Calculated properties

| Crystal | Symmetry | System | Method | Result | observed |
|---|---|---|---|---|---|
| tetragonal CeIrCoSi2 | I-4m2, #119 | - | r2SCAN meta-GGA | D_calc 9.307 g/cm^3; mean nearest-neighbour distance 2.502 Å; lattice parameter a 3.993 Å; c-axis length 10.02 Å; ⟨d_NN⟩ (Ce site, 16-fold coordination) 3.146 Å | - |
| pyrite-type PtP2 | Pa-3, #205 | - | r2SCAN meta-GGA | D_calc 9.111 g/cm^3; mean nearest-neighbour distance 2.252 Å; lattice parameter a 5.722 Å; ⟨d_NN⟩ (P site, 4-fold coordination) 2.347 Å | density = 9.25 g/cm³ (pyrite type, 298 K), a = 5.697 Å (pyrite type) |
| tetragonal MnRu5Ga4 | P4/mmm, #123 | - | DFT (PBEsol) | D_calc 10.54 g/cm^3; mean nearest-neighbour distance 2.568 Å; lattice parameter a 2.981 Å; c-axis length 14.88 Å; average first-shell bond length around the Ru site 2.668 Å | - |
| cubic Rb2TlRuF6 | Fm-3m, #225 | - | r2SCAN meta-GGA | D_calc 5.121 g/cm^3; mean nearest-neighbour distance 2.308 Å; lattice parameter a 9.149 Å; ⟨d_NN⟩ (Tl site, 6-fold coordination) 2.572 Å | - |
| monoclinic ordered InGaBiAs0.5Sb0.5 | C2, #5 | - | r2SCAN meta-GGA | D_calc 6.432 g/cm^3; mean nearest-neighbour distance 2.634 Å; lattice parameter a 8.933 Å; length of lattice vector b 12.69 Å; c-axis length 6.324 Å; cell angle beta (conventional cell) 134.9 ° | - |
| cubic Rb3CrTe4 | I-43m, #217 | -1% biaxial strain in the (001) plane | r2SCAN meta-GGA | D_calc 4.120 g/cm^3; mean nearest-neighbour distance 2.912 Å; smallest first-neighbour distance of chromium 2.526 Å; distance from chromium to the furthest atom in its first coordination sphere 2.526 Å; (001) out-of-plane strain 0.586 % | - |
| rhombohedral CrO2 | R3m, #160 | - | r2SCAN+D3(BJ) | D_calc 4.867 g/cm^3; mean nearest-neighbour distance 1.896 Å; lattice parameter a 2.608 Å; c-axis length 14.59 Å; ⟨d_NN⟩ (Cr site, 6-fold coordination) 1.896 Å | CrO2 (rutile, P42/mnm): density = 4.89 g/cm³ (X-ray density) |
| YNbN2 | P3m1 | P3m1 order with 12% unlike pairs | r2SCAN meta-GGA | D_calc 7.029 g/cm^3; mean nearest-neighbour distance 2.285 Å; lattice parameter a 3.230 Å; c-axis length 21.94 Å | - |
| tetragonal NbIrCuAl | P4/nmm, #129 | - | r2SCAN meta-GGA | D_calc 10.89 g/cm^3; mean nearest-neighbour distance 2.605 Å | - |
| rhombohedral Co3NiS6 | R-3, #148 | - | r2SCAN meta-GGA | D_calc 4.822 g/cm^3; mean nearest-neighbour distance 2.238 Å; lattice parameter a 5.757 Å; c-axis length 15.40 Å; ⟨d_NN⟩ (Co site, 6-fold coordination) 2.252 Å | - |
| orthorhombic Ba3Ag3Cd2GaGe6 | F222, #22 | - | r2SCAN meta-GGA | D_calc 6.888 g/cm^3; mean nearest-neighbour distance 2.810 Å; lattice parameter a 6.538 Å; length of lattice vector b 11.03 Å; c-axis length 19.60 Å; ⟨d_NN⟩ (Ga site, 4-fold coordination) 2.675 Å | - |
| orthorhombic Ti2VSn | Cmcm, #63 | - | r2SCAN meta-GGA | D_calc 6.502 g/cm^3; mean nearest-neighbour distance 2.703 Å; lattice parameter a 6.129 Å; length of lattice vector b 9.584 Å; c-axis length 4.615 Å; ⟨d_NN⟩ (V site, 14-fold coordination) 2.970 Å | - |
| monoclinic ordered In0.5Al1.5S0.5Te2.5 | Cm, #8 | - | r2SCAN+rVV10 | D_calc 4.780 g/cm^3; mean nearest-neighbour distance 2.538 Å; lattice parameter a 20.73 Å; length of lattice vector b 4.161 Å; c-axis length 7.103 Å; cell angle beta (conventional cell) 100.9 ° | - |
| trigonal Ga3In2SbN3As3 | P31m, #157 | - | r2SCAN meta-GGA | D_calc 5.924 g/cm^3; mean nearest-neighbour distance 2.192 Å; lattice parameter a 5.477 Å; c-axis length 8.927 Å; average first-shell bond length around the In site 2.238 Å | - |
| orthorhombic ordered CaAl0.5Ga0.5N | Ima2, #46 | - | r2SCAN meta-GGA | D_calc 3.547 g/cm^3; mean nearest-neighbour distance 2.027 Å; lattice parameter a 7.104 Å; length of lattice vector b 7.119 Å; c-axis length 15.17 Å | - |
| C6H4BCl3N2S | C2/m | - | r2SCAN+D3(BJ) | D_calc 1.772 g/cm^3; mean nearest-neighbour distance 1.338 Å; lattice parameter a 14.85 Å; length of lattice vector b 7.151 Å; c-axis length 9.912 Å; cell angle beta (conventional cell) 115.5 ° | - |
| tetragonal HfPd2Cu | P4/mmm, #123 | - | r2SCAN meta-GGA | D_calc 12.29 g/cm^3; mean nearest-neighbour distance 2.778 Å; lattice parameter a 3.986 Å; c-axis length 3.870 Å; ⟨d_NN⟩ (Pd site, 12-fold coordination) 2.791 Å | - |
| trigonal CuWS2Se2 | P-3m1, #164 | - | r2SCAN+rVV10 | D_calc 7.038 g/cm^3; mean nearest-neighbour distance 2.436 Å; lattice parameter a 3.352 Å; c-axis length 11.38 Å; ⟨d_NN⟩ (Cu site, 6-fold coordination) 2.320 Å | - |
| orthorhombic Cd2SnMgO4 | Imm2, #44 | - | r2SCAN meta-GGA | D_calc 5.266 g/cm^3; mean nearest-neighbour distance 2.084 Å; lattice parameter a 5.704 Å; length of lattice vector b 5.861 Å; c-axis length 8.145 Å; ⟨d_NN⟩ (Mg site, 4-fold coordination) 2.006 Å | - |
| orthorhombic MgSnSTe | Amm2, #38 | - | DFT (PBEsol) | D_calc 4.843 g/cm^3; mean nearest-neighbour distance 2.657 Å; lattice parameter a 5.608 Å; length of lattice vector b 5.982 Å; c-axis length 6.187 Å; ⟨d_NN⟩ (Sn site, 6-fold coordination) 2.963 Å | - |
| Ba3SrGe2O6 | P-3m1 | - | HSE06 hybrid DFT | D_calc 5.508 g/cm^3; mean nearest-neighbour distance 2.144 Å; lattice parameter a 6.067 Å; c-axis length 7.007 Å; ⟨d_NN⟩ (Ge site, 3-fold coordination) 1.839 Å | - |
| LiNbO3 | C2/m | - | DFT (PBEsol) | D_calc 4.147 g/cm^3; mean nearest-neighbour distance 1.890 Å; lattice parameter a 9.294 Å; length of lattice vector b 8.322 Å; c-axis length 6.125 Å; cell angle beta (conventional cell) 91.81 ° | LiNbO3 (R3c): density = 4.64 g/cm³ (298 K) |
| Sr2Mg2SiGe | Pmc21 | - | r2SCAN meta-GGA | D_calc 3.519 g/cm^3; mean nearest-neighbour distance 2.945 Å; lattice parameter a 4.609 Å; c-axis length 7.827 Å; ⟨d_NN⟩ (Sr site, 16-fold coordination) 3.599 Å | - |
| AsAlNSb | P3m1 | - | r2SCAN meta-GGA | D_calc 4.740 g/cm^3; mean nearest-neighbour distance 2.175 Å; lattice parameter a 4.034 Å; c-axis length 5.908 Å; ⟨d_NN⟩ (As site, 3-fold coordination) 2.342 Å | - |